crystal & symmetry & system & functional & formation enthalpy [eV/atom] \\
\hline
V$_{3}$Mn$_{2}$Ru & P-3m1, #164 & - & DFT-r2SCAN & -0.25 \\
In8Ga16Al7SbO48 & C2 & no spin & r²SCANh & -2.23 \\
YAlTeO$_{6}$ & P-31c, #163 & - & DFT-r2SCAN & -2.60 \\
BiScTe$_{3}$ & P2$_{1}$/m, #11 & - & r²SCAN+rVV10 & -0.83 \\
Sc$_{15}$CrC$_{8}$ & P3m1, #156 & - & DFT-r2SCAN & -0.51 \\
AlSbO$_{4}$ & Pbcn, #60 & - & DFT-r2SCAN & -2.30 \\
AgSbTe & Pnma, #62 & - & DFT-r2SCAN & -0.06 \\
ThNi & Pnma & - & DFT-r2SCAN & -0.39 \\
KCuHf$_{2}$Se$_{5}$ & Cmcm, #63 & - & DFT-r2SCAN & -1.40 \\
Sc$_{11}$Ga$_{20}$VO$_{48}$ & F222, #22 & - & DFT-r2SCAN & -2.65 \\
Zn$_{27}$O$_{26}$Se & F-43m, #216 & - & DFT-HSE06 & -1.48 \\
Pd$_{5}$Se & C2/m, #12 & - & DFT-r2SCAN & -0.10 \\
Nb$_{5}$SiB$_{2}$ T2 phase & - & - & DFT-r2SCAN & -0.73 \\
Li$_{2}$Zn$_{5}$Si$_{5}$O$_{16}$ & P1, #1 & - & r²SCAN+U & -2.53 \\
SmGaTe$_{2}$ & P2$_{1}$/m, #11 & - & HSE06+D3 & -1.22 \\
Ta$_{3}$Nb$_{2}$Ru & Imma, #74 & - & DFT-r2SCAN & -0.21 \\